First-principles data

orthorhombic TiSi (Cmmm), Ge substitutional on Si, doped with 12.5% germanium and biaxially strained by +1.2% in the (100) plane by PBEsol → unit-cell parameter a 3.595 angstrom, lattice parameter b 4.176 angstrom, c-axis lattice parameter 3.831 angstrom, ⟨d⟩ from the doped site to its 12 NNs 2.760 angstrom, atomic volume change ΔΩ/Ω0 0.667 %
In2Ga3P5 (Imm2) by PBE → electron effective mass m* 0.07 mₑ
orthorhombic GeTiO₄ (100) (Cmmm), film 6.4 angstroms in thickness by LDA → VBM depth below vacuum 8.09 eV
monoclinic BiSbS₃ (C2/m), two-dimensional (2D) nanosheet, 2 ML by PBE+D3(BJ) → calculated Eg 0.53 eV
hexagonal Y₄SbAsS₃ (P-6m2) by SevenNet-l3i5 (machine-learned potential) → elastic stiffness coefficient c44 26.55 GPa, Γ-point frequency of the computational cell's topmost phonon branch 324.4 cm^-1, enthalpy of mixing ΔH_mix from the P-6m2 end members Y₄As₂S₃ and Y₄Sb₂S₃ 33.10 meV per atom, polycrystalline Poisson's ratio ν (Hill average) 0.361, polycrystalline longitudinal sound velocity 4.351 km/s, transverse wave speed cT in a polycrystalline solid 2.027 km/s
triclinic TiGeSi₂N₄O₂ (P1) by SevenNet-l3i5 (machine-learned potential) → compression modulus 93 GPa
PtSi, (010) film, about 7 Å thick, with Pd for the outermost Pt by PBE → work function φ 4.73 eV
SnSi5C3Ge3 (Pm), Al substituting for Si (site 3 of 5), 20% Al by PBE → unit-cell parameter a 6.449 angstrom, lattice parameter b 3.446 angstrom, c-axis lattice parameter 8.861 angstrom, ⟨d⟩ from the doped site to its 2 NNs 2.060 angstrom, atomic volume change ΔΩ/Ω0 0.473 %
CdZnPF (P-6m2) by revPBE (remark: doubtful: it includes the strain energy of another functional's geometry) → E_form -0.81 eV per atom
orthorhombic SnGeSi (100) (Imm2), film thickness: 8.2 Å, termination: H by PBEsol → calculated Eg 0.87 eV
orthorhombic AlSb (Cmc2₁), neutral Sb self-interstitial, in-plane strain: +1.2% biaxial, plane: (11-20), cell size: 32 atoms, μ_Al at the Al-rich limit by PET-OMat-S (machine-learned potential) → formation enthalpy 2.62 eV
In3Al2P3As2 (R3m), (11-20) surface, 4.1 Å film by PBE → VBM depth below vacuum 5.51 eV